{"formula": "F-43m YNiBi (110) on top of Pnma antimony trisulfide (100)", "xc": "r2SCAN+rVV10", "work of separation W_sep [J/m^2]": 1.32, "minimum distance across the interface d_min [angstrom]": 2.15, "potential step due to the interface dipole [eV]": -1.07}